DFT (PBEsol) predicts that InI in Cmcm has a longest distance from I to its first shell of neighbours of 3.387 Å.